First-principles data

Compound, Symmetry, Functional, Remark, Alloy formation enthalpy from the Imma parent compounds Ba₂Sb₂O₇ and Ba₂As₂O₇ [meV/atom]
Ba₂SbAsO₇, Imma, DFT-HSE06, doubtful: it includes the strain energy of another functional's geometry, -30.85